Simulation summary

Task: estimate the r2SCAN+rVV10 result for the reaction [C3H7O]* + HfCl4 → Cl* + [C3H7O]HfCl3 at a full inhibitor layer of isopropanol (bound by iPrOH + OH* → C3H7O* + H2O; 5.0 per nm²) on amorphous HfO2 with 6.7×10¹⁴ OH/cm² (1.19 nm² cell) (remark: one patch of a glass that a learned potential made; other bonds change too).
Answer: reacting Hf-O distance at the transition state (shorter of two) 1.88 Å, reacting Hf-O distance at the transition state (longer of two) 5.04 Å, reacting Cl-Hf distance at the transition state (shorter of two) 2.57 Å and reacting Cl-Hf distance at the transition state (longer of two) 3.17 Å

Task: estimate the r2SCAN+rVV10 result for the reaction [C2H3O2]* + Hf(OiPr)4 → OiPr* + [C2H3O2]Hf(OiPr)3* (Hf(OiPr)4 = tetraisopropoxohafnium) at a full inhibitor layer of acetic acid (bound by AcOH → C2H3O2* + ½ H2; 6.7 per nm²), less one molecule per cell, on clean (111) facet of Cu (1.48 nm² cell) (remark: an unconfirmed saddle).
Answer: reacting Hf-O distance at the transition state (shorter of two) 2.11 Å, reacting Hf-O distance at the transition state (longer of two) 3.07 Å and reacting O-Cu distance at the transition state 1.96 Å